DFT results

According to DFT-r2SCAN, the Ce-Cu-In compound CeCuIn [P$\bar{6}$2m] has a formation energy of -0.40 eV atom⁻¹.

According to r2SCAN+rVV10, GaSe$_2$ (gallium selenide) [P$\bar{1}$] has a formation energy of -0.49 eV atom⁻¹.

At the DFT-r2SCAN level, Sr$_3$Nb$_4$O$_{12}$ (strontium niobium oxide) [Im$\bar{3}$] shows a formation energy of -3.12 eV atom⁻¹.

According to r2SCAN+U, NiSeO3 [Pnma] has a formation energy of -1.07 eV atom⁻¹. In the lab, NiSeO3 (phase not stated) shows a formation enthalpy of -1.176 eV/atom (298 K).

According to DFT-r2SCAN, YSi3 [Cmcm] has a formation energy of -0.34 eV atom⁻¹.

According to r2SCAN+rVV10, Li$_3$BS$_3$ [Pnma] has a formation energy of -1.17 eV atom⁻¹.

At the DFT-r2SCAN level, Ba$_3$Ce$_2$O$_7$ (barium cerium oxide) [I4/mmm] shows a formation energy of -3.29 eV atom⁻¹.

According to DFT-r2SCAN, Ca$_2$Pt$_7$InP$_3$ (calcium platinum indium phosphide) [I$\bar{4}$m2] has a formation energy of -0.95 eV atom⁻¹.

According to DFT-PBEsol, InZr$_3$N$_2$ (indium zirconium nitride) [P6$_3$/mmc] has a formation energy of -1.44 eV atom⁻¹.

According to DFT-HSE06, Al$_7$InAg$_{16}$B$_8$O$_{32}$ [I$\bar{4}$] has a formation energy of -1.68 eV atom⁻¹.

At the DFT-PBEsol level, BaTe$_2$O$_6$ [Cmcm] shows a formation energy of -1.60 eV atom⁻¹.

According to r2SCAN+rVV10, the La-Cu-Zn compound LaCuZn$_3$ [Cmcm] has a formation energy of -0.29 eV atom⁻¹.

According to DFT-r2SCAN, the Sc-Ni-Ga compound Sc$_5$Ni$_2$Ga$_5$ [C2/m] has a formation energy of -0.65 eV atom⁻¹.

According to DFT-r2SCAN, the La-Ni-Cu-Zn compound LaNi$_3$CuZn [P2/m] has a formation energy of -0.29 eV atom⁻¹.

According to r2SCAN+rVV10, TaLiTeO$_6$ [R3] has a formation energy of -2.14 eV atom⁻¹.

At the DFT-r2SCAN level, In$_4$SeS$_5$ [Pmmn] shows a formation energy of -0.69 eV atom⁻¹.